First-principles data

ωB97M-V//ωB97X-D3(BJ) run on gaseous SnCl2(SMe2), name: dichloro(dimethyl sulfide)tin finished: weight of Sn-centered 5p orbitals in the fragmented anion's excess-electron orbital = 88 %, weight of Cl-centered 3p orbitals in the fragmented anion's excess-electron orbital = 9 %, RMS radius of the excess-electron orbital in the fragmented anion = 2.1 angstrom